According to SevenNet-0 (machine-learned potential), the neutral O interstitial (O<sub>i</sub>) in Ac<sub>2</sub>BrH<sub>2</sub>P in P-3m1 (24-atom supercell, referenced to the pure elements) has a ΔE<sub>f</sub> of -3.58 eV.
At the HSE06 level, a neutral S vacancy (V<sub>S</sub>) (site 1 of 2) in S<sub>3</sub>Te<sub>4</sub>Zn<sub>7</sub> in Imm2 (28-atom supercell, referenced to the pure elements) shows a ΔE<sub>f</sub> of 3.71 eV.
According to optB86b-vdW, a neutral vanadium-on-Ni antisite defect (site 1 of 3) in Ni<sub>7</sub>V in P-6m2 (24-site supercell, μ_Ni at the Ni-rich limit) (remark: doubtful: it includes the strain energy of another functional's geometry) has a ΔE<sub>f</sub> of -0.49 eV.
According to PET-OMat-S (machine-learned potential), a neutral Sr vacancy (V<sub>Sr</sub>) in PdSbSr in I4<sub>1</sub>md (30-atom supercell, referenced to the pure elements) has a ΔE<sub>f</sub> of 3.52 eV.